Compound, Symmetry, Theory, Result
LaGeSb, #63, r2SCAN+rVV10, nearest neighbours (Ge–Ge) 2.58 Å; nearest neighbours (Sb–Sb) 3.03 Å; nearest neighbours (La–Ge) 3.20 Å
Ba4PbBr10, #71, r2SCAN+rVV10, distance to the next valence band 0.00 eV
SrAu2Ge, #63, r²SCAN, states at the Fermi level per eV per atom of its element (Sr 4d) 0.37; states at the Fermi level per eV per atom of its element (Au 5d) 0.084; states at the Fermi level per eV per atom of its element (Ge 4s) 0.039; states at the Fermi level per eV per atom of its element (Ge 4p) 0.51
LaRhGa4, #63, r²SCAN, resistivity times mean free path along worst axis 36.3 ×10⁻¹⁶ Ω m²
Hf2FeNiBi2, I-42d, r2SCAN + SOC, r2SCAN gap with the coupling 0.69 eV
HfRh5Zn4, P4/mmm, r²SCAN, "electrons per atom (filled shells, Hf 5d) 2.9; band centre from the Fermi level (filled shells, Hf 5d) -3.38 eV; electrons per atom (filled shells, Rh 4d) 8.6; band centre from the Fermi level (filled shells, Rh 4d) -2.31 eV; electrons per atom (filled shells, Zn 3d) 10; band centre from the Fermi level (filled shells, Zn 3d) -6.84 eV"
YZn3As3, #40, r2SCAN shifted to the HSE06 gap, calculated onset above band gap 1.05 eV; onset of direct absorption at 10 per μm 2.18 eV; direct absorption at 589 nm 6.0 per μm; efficiency of an ideal solar cell 0.5 μm thick by direct absorption 8.7 %
Ca2Ir4ZnAs3, P-4m2, r²SCAN, reflectance (450 nm) 47 %; reflectance (550 nm) 53 %; reflectance (633 nm) 56 %; reflectance (650 nm) 56 %
SmMo2O7F, #13, r2SCAN shifted to the HSE06 gap, refractive index at 589 nm (at 7° from a) 2.02; refractive index at 589 nm (along b) 2.05; refractive index at 589 nm (nearly perpendicular to the ab plane) 2.05
TiPdZn6, Amm2, r²SCAN, field gradient Vzz (Ti) -2.05 ×10²¹ V/m²; field gradient's asymmetry (Ti) 0.33; quadrupole coupling size (Ti) 12.2 MHz; highest NQR line (Ti) 2.59 MHz; field gradient Vzz (Pd) 1.98 ×10²¹ V/m²; field gradient's asymmetry (Pd) 0.41
LaAgSn, P63/mmc, r²SCAN, plasma frequency 2.03 eV; rms Fermi velocity 5.00 ×10⁵ m/s; resistivity times mean free path 63.8 ×10⁻¹⁶ Ω m²; lowest plasma frequency 1.36 eV; highest plasma frequency 2.29 eV; resistivity times mean free path along best axis 51.4 ×10⁻¹⁶ Ω m²
GdMnSbO6, #149, r2SCAN+U, mean Bader basin volume (Gd) 15.0 Å³; mean Bader basin volume (Mn) 6.6 Å³; mean Bader basin volume (Sb) 8.8 Å³; mean Bader basin volume (O) 13.5 Å³